Simulation summary

When HfZr$_2$N$_3$(10$\bar{1}$0) surface [P$\bar{3}$m1] (5.5 Å thin film) is calculated with DFT-LDA, the E$_{vac}$ − E$_F$ is 4.02 eV.
When a neutral Se-site vacancy in a sheet of TiSSe (36-atom supercell) is calculated with DFT (PBE) (remark: doubtful), the E$_{vac}$ − E$_F$ is 5.48 eV.
When BaMgSi(100) surface [P4/nmm] (9.2 Å thin film) is calculated with rev-vdW-DF2, the E$_{vac}$ − E$_F$ is 2.76 eV.
We ran r2SCAN meta-GGA on W$_2$MoSi$_6$(001) surface [C222] (13.2 Å thin film) and found that its E$_{vac}$ − E$_F$ is 4.21 eV.
We ran DFT (PBE) on the (11-20) surface of Co2NiSi6 [P-3m1] (3.8 Å film) and found that its E$_{vac}$ − E$_F$ is 4.69 eV.
We ran DFT (PBE) on CuFe(11$\bar{2}$0) surface [R$\bar{3}$m] (8.7 Å thin film) and found that its E$_{vac}$ − E$_F$ is 4.00 eV.
When the (001) surface of PdNiGeSi [P21] (16.7 Å film) is calculated with r2SCAN meta-GGA, the E$_{vac}$ − E$_F$ is 4.52 eV.
When β-Sn(100) surface (11.7 Å thin film) is calculated with optB86b-vdW, the E$_{vac}$ − E$_F$ is 4.14 eV. When it is measured, the work function is 4.4 eV ((100) face).
When a (0001)-oriented slab of Ag (with a thickness of about 10 Å) is calculated with RPBE+D3+SOC, the E$_{vac}$ − E$_F$ is 4.22 eV.
We ran r2SCAN meta-GGA on In$_2$Bi(11$\bar{2}$0) surface [P$\bar{6}$m2] (8.1 Å thin film) and found that its E$_{vac}$ − E$_F$ is 3.70 eV.
We ran DFT (PBEsol) on a sheet of CuSnO2 [P4mm] (3 layers) (remark: doubtful) and found that its E$_{vac}$ − E$_F$ is 4.85 eV.
We ran r2SCAN meta-GGA on the (100) surface of Sr2LaTaAs4 [C2/m] (7.1 Å film) and found that its E$_{vac}$ − E$_F$ is 1.87 eV.
We ran DFT (PBE) on a (100)-oriented slab of Ti$_2$Mo$_3$ (thickness ≈ 13 Å, indexed as {211} in the underlying cubic cell, Nb substituted for the outermost Ti) and found that its E$_{vac}$ − E$_F$ is 3.17 eV.
We ran DFT (PBE) on MoAg(010) surface [P2$_1$/m] (8.2 Å thin film) and found that its E$_{vac}$ − E$_F$ is 4.46 eV.
When the (0001) surface of In [P63/mmc] (5.5 Å film) is calculated with r²SCAN+rVV10, the E$_{vac}$ − E$_F$ is 4.17 eV. In experiments on In (I4/mmm), the work function is 4.02 eV.
When a sheet of TiSnSe4 [P2/m] (2 layers) is calculated with vdW-DF2, the E$_{vac}$ − E$_F$ is 6.11 eV.